When a neutral Te vacancy (next to 1 Bi and 2 Sb) in a sheet of Bi₃SbSe₂Te₄ (vs. pure elements, 20 atoms/cell) is calculated with SevenNet-0+D3(BJ) (machine-learned potential), the formation energy is 1.01 eV.

We ran DFT-r2SCAN on a substitutional Al impurity at the Si site (next to 1 Mo, 5 Si and 4 W) in orthorhombic ordered W₀.₇₅Mo₀.₂₅Si₂ [Cmmm] (1 out of 24) and found that its substitution energy is 0.01 eV.

We ran PW91 on a thin film exposing the (100) face of Al₃Li (thickness ~10 Å, Pb replacing the outermost Al atoms) and found that its density of states within about 0.2 eV of the Fermi level is 0.393 states/eV per atom.

We ran DFT-r2SCAN on cubic ordered AgBr₀.₂₅Cl₀.₇₅ [Pm3̄m] and found that its volume is 22.1 Å³/atom.

When a substitutional N impurity at the O site (next to 1 Ge and 2 Hf) in orthorhombic hafnium germanate [Cmmm] (N doping level: 25%) is calculated with DFT-r2SCAN, the calculated widest gap near the Fermi level is 0.453 eV and the calculated gap between filled and empty levels is 0.453 eV.

When monoclinic Al₃Ag(001) [C2/m] (d_slab = 9.6 Å) is calculated with DFT-PBE, the calculated band gap is 0.00 eV.

We ran optB88-vdW on a sheet of 2H-SnS2 [P-3m1] (1 layer) and found that its formation energy is -0.39 eV/atom.

We ran DFT (LDA) on a sheet of monoclinic GeAs [C2/m] (1 layer) and found that its hole mass (harmonic mean over directions) is 0.378 m_e.